## CsCl-type AuEr
DFT-r2SCAN results
remark: 4f levels left out
theoretical band gap with spin-orbit coupling: 0.00 eV

## rubidium barium osmium oxide RbBa<sub>2</sub>OsO<sub>6</sub> in P2<sub>1</sub>/c
DFT-r2SCAN results
theoretical band gap with spin-orbit coupling: 0.00 eV